We ran r2SCAN on CsIn5S8 (C2/m) and found that its mean Cs on-site force constant is 26 N/m, its mean In on-site force constant is 124 N/m and its mean S on-site force constant is 109 N/m.
We ran r2SCAN on monoclinic BiInGa2S6 (C2/c) and found that its mean Bi on-site force constant is 109 N/m, its mean In on-site force constant is 107 N/m, its mean Ga on-site force constant is 166 N/m and its mean S on-site force constant is 122 N/m.
We ran r2SCAN+rVV10 on rhombohedral HfP2S6 (R3) and found that its mean Hf on-site force constant is 208 N/m, its mean P on-site force constant is 382 N/m and its mean S on-site force constant is 158 N/m.
We ran r2SCAN+rVV10 on Ag2SnCl6 (R-3) and found that its mean Ag on-site force constant is 38 N/m, its mean Sn on-site force constant is 237 N/m and its mean Cl on-site force constant is 79 N/m.
When Na2LiAlP2 (Cmce) is calculated with r2SCAN, the mean Na on-site force constant is 32 N/m, the mean Li on-site force constant is 59 N/m, the mean Al on-site force constant is 161 N/m and the mean P on-site force constant is 125 N/m.
When monoclinic Ba2SrCaO4 (P2/m) is calculated with r2SCAN, the mean Ba on-site force constant is 101 N/m, the mean Sr on-site force constant is 119 N/m, the mean Ca on-site force constant is 90 N/m and the mean O on-site force constant is 74 N/m.
We ran r2SCAN on tetragonal Ba2HfTiN4 (P4mm) and found that its mean Ba on-site force constant is 84 N/m, its mean Hf on-site force constant is 416 N/m, its mean Ti on-site force constant is 361 N/m and its mean N on-site force constant is 187 N/m.
We ran r2SCAN on orthorhombic Ba2LaF6 (Immm) and found that its mean Ba on-site force constant is 95 N/m, its mean La on-site force constant is 166 N/m and its mean F on-site force constant is 59 N/m.